{"compound": "hexagonal ZrN", "space_group": "P6_3/mmc", "method": "r2SCAN", "mean density of states in a window of roughly ±0.2 eV centred on EF [states/eV per atom]": 0.262}
{"compound": "TiWGe2Si2", "space_group": "F222", "system": "(110) surface, 8.2 Å film", "method": "r2SCAN+D3(BJ)-ATM", "mean density of states in a window of roughly ±0.2 eV centred on EF [states/eV per atom]": 0.451}